formula & space group & case & method & remark & V/N [Å³/atom] \\
\hline
Cu5 Ni1 Pt4 & No. 123 & (001) plane strained biaxially by -1% & EAM (force field) & doubtful: it relaxed to a cell whose proportions differ from the given one's by over 8% & 12 \\
Sn2HfSSe5 & P3m1 & - & rVV10 & - & 26 \\
Au1 Hf1 Ni2 Zr1 & No. 65 & - & r2SCAN meta-GGA & - & 16 \\
Ba1 Hf2 O6 Sr1 & No. 123 & - & r2SCAN meta-GGA & - & 14 \\